First-principles data

harmonic transition-state theory on rev-vdW-DF2 predicts that CHC* dissociation to C2* + H* at the (10-11) surface of ruthenium (remark: this method missed its lab check on barriers) has a log10 of the forward rate constant in s⁻¹ at 200 °C of -0.4, a log10 of the forward rate constant in s⁻¹ at 300 °C of 2.0, a log10 of the forward rate constant in s⁻¹ at 400 °C of 3.7 and a log10(k$_{rev}$/s⁻¹) at 300 °C, per site at unit coverages of 4.6. rev-vdW-DF2 predicts that Al(CH3) adsorbed on Al/Ir-terminated IrAl(110) has a minimum bond length from adsorbed-species aluminum to surface iridium of 2.47 Å, a minimum Al(ads)-Al(surf) bond distance of 2.91 Å, an Al–C bond length in the adsorbate of 1.95 Å and a C–H bond length in the adsorbate of 1.10 Å. HISS gives a B$_{\mathrm{i}}$ center in 4H-SiC (P6$_3$mc) (total spin moment of 0 μB in the +3 charge state and 1 μB in the +2 charge state, with a metastable structure in the +2 charge state) (remark: one vibration describes it poorly; from an extrapolated curve; such values missed their lab check) an electron–phonon coupling strength (Huang–Rhys factor) in charge state +2, from the geometry of charge state +3 of 29. PBE0-D3(BJ)//ωB97X-D3(BJ) gives the gas-phase dissociation GaEt → Ga + C2H5 (remark: not checked against measurements) a 0 K bond dissociation energy of 2.33 eV. r²SCAN-D4/SMD//B3LYP-D4 with no outer waters gives the aqueous conversion of [Fe(C4H4O5)(H2O)4]⁺ (octahedral, sextet, ligand bound by 1 alcohol O and 1 carboxyl O, protonated at carboxyl O) to [Fe(C4H4O5)(H2O)3]⁺ (octahedral, sextet, ligand bound by 1 alcohol O and 2 carboxyl O, protonated at carboxyl O) (balanced by liquid water; ligand, in any protonation state: L-malate) (remark: not checked against measurements) a standard Gibbs energy change (ΔG°, 25 °C) of 13.9 kJ mol⁻¹. harmonic transition-state theory on RPBE//rev-vdW-DF2 gives CH$_2$CH(ads) → C$_2$H$_2$(ads) + H(ads) on Al-terminated γ-TiAl(110) a log10 of the forward rate constant in s⁻¹ at 200 °C of 8.5, a log10 of the forward rate constant in s⁻¹ at 300 °C of 9.3, a log10 of the forward rate constant in s⁻¹ at 400 °C of 9.8 and a log10(k$_{rev}$/s⁻¹) at 300 °C, per site at unit coverages of 4.9. HSE06 on r²SCAN geometries predicts that a Ga atom (neighbours O at 1.81, 1.82 and 1.82 Å; H at 1.72 Å; nearest metal Ga at 3.22 Å; 1.72 Å from the defect) at an O vacancy holding two H (charge +2; as one H on metal and a hydroxyl; the missing O was bonded to 2 Ga and 2 Zn; nearest metals Ga at 1.8 Å, Ga at 1.9 Å, Zn at 2.6 Å, Zn at 3.4 Å and Zn at 3.6 Å) in low-density amorphous structure of InGaZnO$_4$ at 5.24 grams per cubic centimetre (remark: such values missed their lab check; a learned potential made the glass; includes a lasting rearrangement of the glass) has a C_Q(⁷¹Ga) of 22.7 MHz and an electric field gradient asymmetry parameter of 0.82. r²SCAN+rVV10//rev-vdW-DF2 gives the CH$_3$CHCHCH$_2$ adsorbate on Ir(211) (remark: the same calculation in rev-vdW-DF2 missed its lab check) a formation energy relative to CH$_4$(g) and H$_2$(g) of 1.35 eV. r²SCAN+rVV10 gives the reaction O-Hf(C5H5)(NMe2)2* → O-HfH(C5H5)(NMe2)* + MeN=CH2 (β-hydride elimination; following O-H* + HfCp(NMe2)3 → O-Hf(C5H5)(NMe2)2* + HNMe2; the grafted Hf is bonded to one O of the surface) on SiO$_2$(101) surface (α-cristobalite) bearing 4.9 OH/nm² as single silanols (A = 1.63 nm² per surface cell) (remark: not checked against measurements; a lower path may exist) an E$_a$ of 2.11 eV, a reverse barrier height with respect to the products in their adsorbed state of 0.38 eV and an energetic span δE, max(E$_j$ − E$_i$) with state j after state i, desorption included of 2.43 eV. DFT (r2SCAN) predicts that interstitial H at the coincidence interface of C54 TiSi2(001) with Ta-terminated WC-type TaN(0001) (solute density one per 1.38 nm², 7:19 coincidence cell, 4.2° rotation, TaN strained by -1.2% and -1.8%, cell setting with a shortest and c longest) (remark: not checked against measurements; an idealized interface, with no sites tried inside the TaN; the host has moments that may be an artifact; the conductor would break within itself first) has an E$_{seg}$^FS, interstitial solute from bulk TiSi$_2$ to the TiSi$_2$ fracture surface (negative = bound) of -0.79 eV. transition-state theory on CCSD(T)//PBE0-D3(BJ) gives the gas-phase reaction SiMe3(iPr) → SiHMe3 + propene (remark: not checked against measurements) a log10[k∞(200 °C)/s⁻¹] of -28.8, a log10[k∞(300 °C)/s⁻¹] of -21.5 and a log10[k∞(400 °C)/s⁻¹] of -16.3. ωB97M-V//ωB97X-D3(BJ) predicts that the gas-phase ion-pair formation e⁻ + HfF2(NMe2) → HfF2⁺ + NMe2⁻ + e⁻ (remark: not checked against measurements) has an E$_{th}$ (thermochemical, 0 K) of 11.11 eV.